Simulation summary

Q: What does r²SCAN+rVV10 give for the (11-20) surface plane of Ga₂Al₂BAs₅ (space group R3m) (3.9 Å slab)?
A: The conduction band minimum below the vacuum level is 3.76 eV.

Task: estimate the HSEsol result for the (001) surface plane of CsZnBr₃ (space group C2/m) (17.4 Å slab).
Answer: conduction band minimum below the vacuum level 2.13 eV

Task: estimate the r²SCAN result for the (11-20) surface plane of Ba₂AuN (space group R-3m) (6.0 Å slab).
Answer: conduction band minimum below the vacuum level 2.21 eV

Task: estimate the GGA-PBEsol result for the (110) surface plane of ordered Cs₀.₈K₀.₂Au (space group P4/mmm) (11.7 Å slab).
Answer: conduction band minimum below the vacuum level 2.47 eV

Q: What does HISS give for the (100) surface plane of Li₂CdSiS₄ (space group I-4) (14.0 Å slab)?
A: The conduction band minimum below the vacuum level is 2.51 eV.

Task: estimate the HISS result for the (100) surface plane of B₅As₃Sb₂ (space group C2) (11.7 Å slab).
Answer: conduction band minimum below the vacuum level 5.06 eV

Task: estimate the GGA-PBEsol result for the (10-10) surface of hexagonal YH3O3 (space group P63/m) (10.8 Å film).
Answer: conduction band minimum below the vacuum level 1.81 eV

Q: What does GGA-PBEsol give for the (11-20) surface plane of AgF₂H (space group R-3m) (5.5 Å slab)?
A: The conduction band minimum below the vacuum level is 3.91 eV.